Calculated properties

compound & space group & system & method & remark & result \\
\hline
(0001)-oriented β-Si$_{3}$N$_{4}$ with 6.0 NH$_{2}$ and 6.0 NH surface species per nm² & - & band of the rock of CH2 bonded to C and N (mixed with the rock of CH3 bonded to C; the higher in wavenumber of 2 such; one mode per cell) at the reacting site after the step N-H* + Hf(NEtMe)4 → N-Hf(NEtMe)3* + HNEtMe, 1.5 nm² cell & PBEsol & such values missed their lab check in r2SCAN+rVV10; the product may have lower forms & harmonic wavenumber 1144 cm^-1 \\
Ti-doped m-Hf$_{0.5}$Zr$_{0.5}$O$_{2}$ (P21/c), 37.5 cat% Ti & - & stress-free, one quasi-random Ti12Hf10Zr10O64 cell & r2SCAN & not checked against measurements & shortest pseudocubic lattice parameter 5.025 Å; middle pseudocubic lattice parameter 5.070 Å; length of the longest pseudocubic cell edge 5.268 Å \\
sublimation 1/4 Cu4(C3H9O3P)4(O2CCF3)4(s) → CuC5F3H9O5P(g) (C3H9O3P has SMILES COP(OC)OC) & - & molecular crystal, space group P-1, 2 formula units per primitive cell, an ordered model of a disordered crystal & r2SCAN-D4//rev-vdW-DF2 & the same calculation in rev-vdW-DF2 missed its lab check on differences between like compounds & electronic energy change on sublimation (no vibrational terms) 156.2 kJ/mol; heat of sublimation at 298 K 151.7 kJ/mol \\
gas-phase dissociative ionization e⁻ + Si(nBu)F3 → SiF3⁺ + nBu + 2 e⁻ & - & - & PBE0-D3(BJ)//ωB97X-D3(BJ) & not checked against measurements & minimum energy thermochemically required for the reaction at 0 K 13.29 eV \\
tetragonal BaRh$_{2}$B$_{2}$ & I4/mmm & r2SCAN structure & LAK + Boltzmann transport with a constant relaxation time & the same calculation in r2SCAN missed its lab check on Hall coefficients for a constant mean free path; the mean Hall coefficient's sign depends on the scattering that is assumed & ordinary Hall coefficient R$_{0}$ at 295 K in a weak field parallel to a (negative for electron-like carriers) -9.45 ×10⁻¹⁰ m³/C; normal Hall coefficient at 295 K in a weak magnetic field parallel to c (negative for n-type conduction) 14.2 ×10⁻¹⁰ m³/C; orientationally averaged weak-field ordinary Hall coefficient at 295 K -1.56 ×10⁻¹⁰ m³/C \\
reactant complex of the gas-phase abstraction Cu(acac)2 + CH3 → Cu(CH3C(O)CHC(CH2)O)(acac) + CH4 & - & triplet; acac: acetylacetonate & PW6B95-D3(BJ)//ωB97X-D3(BJ) & not checked against measurements & enthalpy change from the free reactants at 298 K -16.4 kJ/mol \\
α-cristobalite SiO2(101) with 4.9 single silanols per nm² & - & C atom (in a molecule with no bond to the surface; bonded to H, 2 C and Hf; one of 5 alike) of intact adsorbed HfCp(NMe2)3, coverage 0.61 per nm² & PBEsol ΔSCF on r2SCAN+rVV10 geometries & not checked against measurements & ΔE$_{B}$(C 1s) vs. C bonded to H, 2 C and Hf in HfCp(NMe2)3(g) 0.36 eV \\
clean TiN(100) surface & - & N atom (bonded to 2 C and Zr) of intact adsorbed Zr(NMe2)4, coverage 0.86 per nm² & r2SCAN ΔSCF on r2SCAN+rVV10 geometries & not checked against measurements; the hole is probably overscreened in this small cell; a charge-transfer final state, so the main line may lie higher & N 1s photoemission binding-energy shift ΔE$_{b}$ from the N site bonded to 2 C and Zr in the gas-phase TDMAZr precursor, corrected by adding the surface's pre-adsorption work function -1.45 eV; final-state (screening) part of the N 1s shift (relative to N bonded to 2 C and Zr in gaseous Zr(NMe2)4, after adding the adsorbate-free surface's work function) -1.52 eV \\
trigonal tantalum heminitride & P$\bar{3}$1m & diffusion of interstitial cobalt & r2SCAN & - & QTAIM charge of Co in the ground-state configuration -1.21 e; m_Co, lowest-energy state 0.0 Bohr magnetons; relaxation volume in the lowest-energy state 10.7 Å³; nearest cobalt-tantalum separation in the lowest-energy state 2.30 Å; nearest cobalt-nitrogen separation in the lowest-energy state 2.57 Å \\
monoclinic hafnium(IV) oxide & P2$_{1}$/c & point defect Fe$_{Hf}$, net spin 6 μB at charge +2 and 5 μB at charge +1 & HSE06 & the same atoms are lower as another defect; the spin is unsure; such values missed their lab check & effective vibrational energy ħΩ of the charge +2 state along the +2/+1 configuration coordinate 27 meV; Franck–Condon shift d$_{FC}$ in charge state +1, from the geometry of charge state +2 1.19 eV; electron–phonon coupling strength (Huang–Rhys factor) in charge state +1, from the geometry of charge state +2 33; effective vibrational energy ħΩ of the charge +1 state along the +2/+1 configuration coordinate 30 meV; PL FWHM (0 K, electron capture, initial charge +2) 0.49 eV \\
rutile GeO2 & P42/mnm & vacancy of Ge, charge -1, spin 1/2, about Cs symmetry, nucleus: Ge with 6 O at 1.77 to 1.96 Å, 3.48 Å from the atom with the most spin, mean of 2 alike & PBEsol on HSE06 geometries & the state is in doubt; the isotropic part lacks core polarization & a$_{iso}$(⁷³Ge) -2.41 MHz; ⁷³Ge axial hyperfine parameter b (defined by A∥ = a + 2b) -0.17 MHz \\
a-Ga-Zn-O (cation ratio Ga:Zn = 2:1) & - & Ga atom (neighbours O at 1.81, 1.84, 1.86 and 1.86 Å; nearest metal Zn at 3.12 Å; 4.67 Å from the defect) at an O vacancy (charge +1; the missing O was bonded to 2 Ga and 1 Zn; nearest metals Zn at 1.6 Å, Ga at 1.7 Å, Ga at 3.1 Å, Ga at 3.3 Å and Ga at 3.3 Å) & HSE06 on r2SCAN geometries & a learned potential made the glass; this form is never the stable one in HSE06 & N$_{s}$↑ − N$_{s}$↓ in the atom's PAW sphere 0.002 electrons; p contribution to the atom's net spin in its projector augmented-wave (PAW) sphere 0.002 electrons; n$_{d}$↑ − n$_{d}$↓ in the atom's PAW sphere 0.001 electrons \\
AbC AcB-stacked antiparallel bilayer PtSe$_{2}$ & - & under a vertical pressure of 8 GPa, sites lettered from the bottom, anions in capitals & rev-vdW-DF2 & not checked against measurements & dipole potential step (upper vacuum relative to lower vacuum) 139.0 mV; interlayer shear frequency ω$_{S}$ in the rigid-layer model 31.3 cm^-1; wavenumber of the rigid-layer breathing mode 57.2 cm^-1; ΔV (electrostatic potential averaged over atomic sites, top layer − bottom layer) 121.0 mV \\
polar orthorhombic (Pca21) Hf0.5Zr0.5O2 with La on 12.5% of the cation sites, Si on 6.25% of the cation sites and compensating vacancies on 3.12% of the O sites & - & stress-free, one quasi-random Hf13Zr13La4Si2O62 cell & r2SCAN+rVV10 & - & effective coordination of Si atoms 4.3; average bond length l$_{av}$ of Si 1.690 Å; effective coordination of O atoms 2.9; average bond length l$_{av}$ of O 2.077 Å \\
single In impurity atom in glassy SiO$_{2}$ with 1 OH group to 6 Si & - & charge +3, Fermi level at mid-gap, mean over cells' lowest sites & PBEsol on r2SCAN geometries & not checked against measurements; the glass is a bond-switching model; the glass settled further in some cells & insertion energy relative to bulk In 5.87 eV; solution energy relative to a free In atom 3.15 eV \\
monoclinic (P21/c) Hf0.5Zr0.5O2 with Ta on 3.12% of the cation sites and N on 1.56% of the anion sites & - & stress-free, one quasi-random Zr16Hf15TaO63N cell & r2SCAN+rVV10 & - & effective coordination of Ta atoms 6.6; average bond length l$_{av}$ of Ta 2.063 Å; effective coordination of Hf atoms 6.7; average bond length l$_{av}$ of Hf 2.128 Å; effective coordination of Zr atoms 6.7; average bond length l$_{av}$ of Zr 2.140 Å \\
SiO2 on Si0.75Ge0.25(110) strained to Si & - & Si atom (bonded to 2 Si at 2.34 to 2.35 Å and 2 Ge at 2.38 to 2.39 Å; 6.7 Å into the Si0.75Ge0.25 from the interface) in a stack & PBEsol ΔSCF on HSE06 geometries & atoms' shifts narrowly missed their lab check; one small model of the interface; the frozen core made Si's shifts 12% too large in test molecules & Si 2p binding energy shift relative to the average inside the Si$_{0.75}$Ge$_{0.25}$ layer 0.04 eV; ΔE$_{B}$(Si 2p, initial state) relative to the Si$_{0.75}$Ge$_{0.25}$ interior mean 0.05 eV; electronic relaxation contribution to the Si 2p BE shift from the average over interior silicon atoms of the Si$_{0.75}$Ge$_{0.25}$ -0.01 eV \\
Hf$_{0.5}$Zr$_{0.5}$O$_{2}$:Sn (Pca2₁, Sn on 12.5% of cation sites) & - & stress-free, one quasi-random Hf14Zr14Sn4O64 cell, uniform polarization reversal with the polar and spacer layers swapping roles & r2SCAN+rVV10 & not checked against measurements & activation barrier for ferroelectric switching 52.1 meV per formula unit; reaction energy of polarization switching, E$_{final}$ − E$_{initial}$, without dopant rearrangement 0.9 meV per formula unit; switched charge density along c divided by two (P$_{s}$) 49.5 μC cm⁻² \\
planar-constrained hexagonal h-GaN with 16.7% of the cations replaced by Y & - & clamped to the wurtzite phase's (0001) plane at 0% biaxial strain, one quasi-random Ga40Y8N48 cell & HSE06 on r2SCAN+rVV10 geometries & not checked against measurements & relative energy with respect to the wurtzite film 445.4 meV per formula unit \\
amorphous In-Ga-Zn-O (In:Ga:Zn = 4:1:1) & - & O atom (neighbours Ga at 1.86 Å (which has 4 O), Zn at 2.03 Å (4 O), Zn at 2.07 Å (4 O), In at 2.30 Å (4 O); 2.62 Å from the defect) at an O vacancy (charge 0; the missing O was bonded to 1 In, 1 Ga and 2 Zn; nearest metals Ga at 1.6 Å, In at 1.7 Å, Zn at 2.4 Å, Zn at 2.5 Å and Zn at 3.5 Å) & r2SCAN & such values missed their lab check; a learned potential made the glass & ¹⁷O quadrupolar coupling constant C_Q -3.18 MHz; asymmetry parameter η of the electric field gradient tensor 0.60 \\
zinc-blende GaSb & F-43m & C on Ga's site, charge +1, no free-carrier scattering, 1e20 defects/cm³ & r2SCAN + T-matrix and Boltzmann transport & this method missed its lab check on dopants that give free carriers; the defect's scattering is probably a little low & decrease in the lattice contribution to the thermal conductivity at 300 K 29 %; increase in inverse thermal conductivity at 300 K 11 m K/kW \\
organosilicate glass (SiCOH) with CH3/Si = 1 (Si$_{22}$C$_{22}$O$_{33}$H$_{66}$ model) & - & one H2O molecule, at one cell's bottleneck, centred 1.71 Å from the nearest atom of the undisturbed glass, closest contact H to O 1.87 Å & r2SCAN+rVV10 & not checked against measurements; the glass is a bond-switching model; a lower path may be missing & permeation barrier (highest point on the lowest-barrier path through the glass, relative to the free gas) -0.14 eV; diffusion energy barrier ΔE$_{diff}$ (top of the easiest pathway through the glass, with the lowest-energy site as zero) 0.42 eV; ZPVE contribution to the permeation energy barrier 0.10 eV \\
O-vacancy defect near the interface of an amorphous ZrO$_{2}$ film on amorphous Al$_{2}$O$_{3}$ & - & 4.2 Å into the amorphous ZrO2 from interface 1, at a site bonded to 3 Zr & TASK & one site in one model; a nearby site is lower; a lower state of another sort isn't counted; a lower structure may be missing; the same calculation in HSE06 missed its lab check & thermodynamic charge-state transition energy (+2/+1) measured from the valence band top of amorphous ZrO$_{2}$ 3.57 eV \\
the reaction SiCl* + H* → HCl* + Si* on Mo(111) & - & - & harmonic transition-state theory on RPBE//rev-vdW-DF2 & probably too high; only an estimate, as no saddle converged; a reactant or product has no intact minimum & log10 of the forward rate constant in site⁻¹ s⁻¹ at 200 °C and unit coverages 1.8; log10 of the forward rate constant in site⁻¹ s⁻¹ at 300 °C and unit coverages 4.0; log10 of the forward rate constant in site⁻¹ s⁻¹ at 400 °C and unit coverages 5.6 \\